Calculations on an O atom (bonded to 1 In, 1 Ga and 1 Zn; 2.59 Å from the defect) at an O vacancy (charge +2; the missing O was bonded to 1 Ga and 2 Zn; nearest metals Zn at 1.9 Å, Ga at 2.1 Å, Zn at 2.6 Å, Zn at 2.8 Å and Zn at 3.3 Å) in amorphous InGaZnO4 with HSE06 on r2SCAN geometries (remark: such values missed their lab check; a learned potential made the glass) yield a ¹⁷O quadrupole coupling constant (C_Q) of 3.92 MHz.